Calculated properties

r²SCAN with HSE06 band edges predicts that Al on Ge's site in wurtzite-stannite Cu2ZnGeS4 (space group Pmn21) (in the growth that favours it most) has an E$_{form}$ at the VBM (q = 0) of 0.97 eV and an E$_{form}$ at the VBM (q = -1) of 1.06 eV.

r²SCAN with HSE06 band edges gives $\mathrm{Al_{Ti}}$ in cubic Tm$_{2}$Ti$_{2}$O$_{7}$ (space group Fd$\bar{3}$m, No. 227) (defect formation energy minimized over growth conditions) (remark: further charges may be stable) an E$_{form}$ at the VBM (q = +2) of -0.43 eV, an E$_{form}$ at the VBM (q = +1) of 0.53 eV and an E$_{form}$ at the VBM (q = -1) of 2.25 eV.

r²SCAN predicts that interstitial Al ($\mathrm{Al_{i}}$) diffusion in diamond-cubic C (space group Fd$\bar{3}$m, No. 227) (+1 charge state) has a migration energy (E$_{m}$) for three-dimensional transport of 0.46 eV.

HSE06 predicts that the $\mathrm{V_{Te}}$–$\mathrm{P_{Te}}$ center in CdTe (remark: the host may rearrange around P_Te–v_Te(-1); shallow levels aren't counted) has a lowest stable charge state of -1 e.

r²SCAN gives the (0 0 1) facet of tetragonal LaMgPtGe$_{2}$ (space group I$\bar{4}$m2, No. 119) (terminated by half a layer of Ge over La) a work function φ of 3.98 eV.

r²SCAN predicts that the (10-10) surface of 8H-ZnS (space group P63mc) (ending in half a plane of Zn2S2 over Zn3S3) has a surface energy per unit area of 0.89 J/m^2.

r²SCAN gives the (1 1 0) facet of triclinic Bi$_{3}$NbO$_{7}$ (space group P$\bar{1}$, No. 2) (terminated by half a layer of Bi over 2 O) a surface energy per unit area of 0.39 J/m^2.

r²SCAN with HSE06 band edges gives $\mathrm{V_{Y}}$ in half-Heusler YPdSb (space group F$\bar{4}$3m, No. 216) (defect formation energy minimized over growth conditions) an E$_{form}$ at the VBM (q = 0) of 1.78 eV, an E$_{form}$ at the VBM (q = -1) of 1.79 eV, an E$_{form}$ at the VBM (q = -2) of 1.85 eV and an E$_{form}$ at the VBM (q = -3) of 1.98 eV.

DD-RSH-CAM gives $\mathrm{V_{O}}$ in monoclinic LiCuCO$_{3}$ (space group P2$_{1}$/c, No. 14) (Wyckoff position 4e at (0.44, 0.74, 0.62)) (remark: further charges may be stable) a (0/+) defect level above the top of the valence band of 2.08 eV and a (0/+) defect level below the bottom of the conduction band of 3.45 eV.

r²SCAN+rVV10 with HSE06 band edges gives $\mathrm{V_{Se}}$ in triclinic ZnIn$_{2}$Se$_{2}$S$_{2}$ (space group P1, No. 1) (at (0.92, 0.86, 0.27) on Wyckoff site 1a, growth optimized to form this defect) a defect formation energy with E$_{F}$ halfway between the VBM and CBM of 1.52 eV.

r²SCAN predicts that the (1 0 0) facet of orthorhombic BaBi$_{2}$O$_{5}$ (space group Cmcm, No. 63) (terminated by BaBi$_{2}$O$_{5}$ over BaBi$_{2}$O$_{5}$) has a surface relaxation Δz of the outer Ba atoms (relative to the slab center, outward positive) of -0.13 Å, a surface relaxation Δz of the outer Bi atoms (relative to the slab center, outward positive) of -0.09 Å and a surface relaxation Δz of the outer O atoms (relative to the slab center, outward positive) of -0.06 Å.

r²SCAN+rVV10 gives monoclinic HfS$_{3}$ (space group P2$_{1}$/m, No. 11) a χ (monolayer) of 4.78 eV, a layer thickness d (between outermost atomic centres) of 5.87 Å, a layer strain upon isolation from the bulk of 0.0 %, a d$_{interlayer}$ (bulk) of 8.91 Å and a shortest interlayer contact distance d$_{min}$ of 3.63 Å.

r²SCAN with HSE06 band edges gives $\mathrm{V_{O}}$ in monoclinic La$_{2}$SiO$_{5}$ (space group C2/c, No. 15) (Wyckoff position 8f (0.02, 0.09, 0.89), at the chemical potential limit most favorable to the defect) (remark: further charges may be stable) a defect formation energy with E$_{F}$ halfway between the VBM and CBM of -0.31 eV.

r²SCAN+rVV10 predicts that tetragonal NbSiSe (space group P4/nmm, No. 129) has a layer strain upon isolation from the bulk of 0.0 %, a d$_{interlayer}$ (bulk) of 9.42 Å and a shortest interlayer contact distance d$_{min}$ of 3.85 Å.

HSE06 predicts that interstitial O in Pb2(BO3)Br (space group P321) (remark: further charges may be stable) has a (2-/0) defect level above the top of the valence band of 1.45 eV and a (2-/0) defect level below the bottom of the conduction band of 2.84 eV.

r²SCAN+rVV10 gives monoclinic CoVSe$_{4}$ (space group Cm, No. 8) a shortest interlayer contact distance d$_{min}$ of 3.51 Å.

r²SCAN gives the (0 0 1) facet of tetragonal In (space group I4/mmm, No. 139) (terminated by In over In) a surface relaxation Δz of the outer In atoms (relative to the slab center, outward positive) of -0.17 Å.

DD-RSH-CAM predicts that $\mathrm{Mo_{Mg}}$ in majindeite (Mg$_{2}$Mo$_{3}$O$_{8}$) (2b site (1/3, 2/3, 0.44)) (remark: further charges may be stable) has a (2+/3+) defect level above the top of the valence band of 0.18 eV, a (2+/3+) defect level below the bottom of the conduction band of 3.47 eV, a (+/2+) defect level above the top of the valence band of 1.13 eV, a (+/2+) defect level below the bottom of the conduction band of 2.51 eV, a (0/+) defect level above the top of the valence band of 2.81 eV and a (0/+) defect level below the bottom of the conduction band of 0.83 eV.

r²SCAN predicts that Cu2InGaS4 (space group I-4) has a formation energy from the elements of -0.67 eV per atom.

r²SCAN with HSE06 band edges gives $\mathrm{Al_{Zn}}$ in monoclinic Zn$_{4}$O(AsO$_{4}$)$_{2}$ (space group P2$_{1}$/c, No. 14) (Wyckoff position 4e at (0.4, 0.02, 0.85)) a (-/+) defect level above the top of the valence band of 3.48 eV and a (-/+) defect level below the bottom of the conduction band of 0.32 eV.

r²SCAN gives the (0 0 1) facet of orthorhombic SrPdIn (space group Pnma, No. 62) (terminated by Sr over Pd) a surface energy per unit area of 0.89 J/m^2.

r²SCAN gives the (1 0 0) facet of monoclinic CsSi(P$_{2}$O$_{7}$)F (space group P2$_{1}$, No. 4) (terminated by O over F, O and Si, from the bulk band edges) an ionisation energy of 8.39 eV.

HSE06 gives SnHgAg₂Te₂Se₂(1 0 0) surface (space group C2) (outermost layer half a layer of Ag, subsurface Te, from the bulk band edges) an ionisation energy of 5.22 eV.

r²SCAN predicts that the (1 0 0) facet of tetragonal Ca$_{2}$Ir$_{3}$PdGa$_{4}$ (space group P$\bar{4}$m2, No. 115) (terminated by CaIrPdGa$_{2}$ over CaIr$_{2}$Ga$_{2}$) has a work function φ of 3.95 eV.